Boltzmann equation in r2SCAN predicts that AcVO4 (space group P21/c) has a Wigner coherence term as a fraction of the total lattice thermal conductivity at 600 K (r2SCAN, Boltzmann transport) of 40.00 %, a lattice thermal conductivity anisotropy ratio κ_max/κ_min at 600 K (BTE, r2SCAN) of 1.11, a lowest principal lattice thermal conductivity at 600 K from the phonon Boltzmann equation with r2SCAN force constants of 1.14 W m-1 K-1, a mean relative phonon linewidth at 600 K (BTE, r2SCAN) of 6.60 % and an average lattice thermal conductivity at 600 K (r2SCAN) of 1.2 W m-1 K-1.
Boltzmann equation in r2SCAN predicts that orthorhombic LaGaO3 has a Wigner coherence term as a fraction of the total lattice thermal conductivity at 600 K (r2SCAN, Boltzmann transport) of 29.00 %, a lattice thermal conductivity anisotropy ratio κ_max/κ_min at 600 K (BTE, r2SCAN) of 1.29, a lowest principal lattice thermal conductivity at 600 K from the phonon Boltzmann equation with r2SCAN force constants of 2.25 W m-1 K-1, a mean relative phonon linewidth at 600 K (BTE, r2SCAN) of 6.80 % and an average lattice thermal conductivity at 600 K (r2SCAN) of 2.6 W m-1 K-1.